Calculated properties

intermetallic Ba2Mg (101) (I4/mcm), 11.2 Å film; MACE-MPA-0 (machine-learned potential); γ_surf 0.26 J/m²
NiFe (R-3m), neutral Fe vacancy, 32-atom cell, Ni-rich; PET-OMat-S (machine-learned potential); formation energy E_f 1.55 eV
TiGeSi (C2/c), (001) surface, 10.8 Å film; r²SCAN+rVV10; WF 4.02 eV
zinc silicon nitride (R3m), Ga on the Si site, 1 in 7; PBEsol; substitution energy E_sub 1.03 eV
copper aluminum telluride (P-3m1), neutral Cu-site vacancy, 36-atom cell; PBEsol; electronic DOS in a window of about ±0.4 eV centered on the Fermi energy 0.345 states/eV per atom
ordered Si0.625Ge0.375 (P-43m), In on the Si site (next to 4 Si), 20% In; PBEsol0 (remark: doubtful); cell spin magnetic moment 0.110 μ_B; maximum atom-resolved spin moment 0.014 μ_B
CdI2-type nickel ditelluride, neutral Te antisite on the Ni site, 27-atom cell; PBEsol (remark: doubtful); electronic DOS in a window of about ±0.4 eV centered on the Fermi energy 0.512 states/eV per atom
Al2In2Sb3N (Cmm2); TPSS (remark: doubtful: this method may have relaxed the cell to another structure than the given one); electronic DOS in a window of about ±0.4 eV centered on the Fermi energy 0.268 states/eV per atom
zirconium disilicide (110) (Cmcm), 7.1 Å film; PBEsol; WF 3.15 eV [measured: ZrSi2 (Cmcm): work function = 3.9 eV (approximate mid-value of reported values)]
intermetallic Li2PdAl (F-43m), neutral Al-site vacancy, 64-atom cell; PBEsol; mean outward displacement of first-shell atoms from the defect site -0.226 Å; greatest distance moved by any host atom 0.689 Å
In2SeS (Cm), sheet, 3 layers; r²SCAN+D3(BJ); calculated minimum direct band gap 2.063 eV
ordered CsSnCl1.5Br1.5 (Amm2); LDA; conduction-band effective mass 0.19 m_e
Cd3F2Br2Cl2 (Fmmm); PBE+D3 (remark: doubtful: the cell and its end members may not have kept one structure); mixing enthalpy with respect to I4/mmm Cd3F2Br4 and I4/mmm Cd3F2Cl4 -1.618 meV atom⁻¹
CuPt-ordered GaP0.5As0.5 (11-20), 4.0 Å film; WC; γ_surf 0.61 J/m²
Nowotny–Juza lithium zinc phosphide, neutral Li antisite on the Zn site, 24-atom cell; r2SCAN (remark: doubtful); cell spin magnetic moment 0.407 μ_B; maximum atom-resolved spin moment 0.031 μ_B
Sn3S2Se4 (P-3m1), P substituting for S, 25% P; rev-vdW-DF2; unit-cell parameter a 3.857 Å; c-axis length 17.37 Å; average distance from the impurity site to the 3 nearest atoms 2.542 Å; lattice volume change on a per-atom basis -0.979 %
Hf2Zr2CN3 (11-20) (R3m), 6.4 Å film; PBEsol; γ_surf 3.17 J/m²
gallium(II) selenide, two-dimensional (2D) nanosheet; HSE06; VBM depth below vacuum 6.23 eV
zinc-blende cadmium telluride (F-43m), neutral interstitial O, 32-atom cell, Cd-rich; r²SCAN+D3(BJ) (remark: doubtful: it includes the strain energy of another functional's geometry); formation energy E_f -0.20 eV
zirconium tin sulfide (ZrSn2S6) (C2/m), two-dimensional (2D) nanosheet, 1 layer; HSE06@PBE; calculated minimum direct band gap 2.430 eV
SnSi7 (P-43m); GFN1-xTB (tight binding); highest zone-center phonon frequency of the computed cell 445.9 1/cm; enthalpy of mixing ΔH_mix with respect to pure Fd-3m silicon and Fd-3m tin 32.45 meV atom⁻¹
Ti8CN3 (C222); PBE (remark: doubtful: it includes the strain energy of another functional's geometry); E_form -1.15 eV per atom
NbSnS3Se (Cm), two-dimensional (2D) nanosheet, 1 layer; r²SCAN+D3(BJ); electronic DOS in a window of about ±0.2 eV centered on the Fermi energy 0.172 states/eV per atom
HgMgSeTe (R3m), (11-20) surface, 11.2 Å film; r²SCAN+D4; VBM depth below vacuum 5.54 eV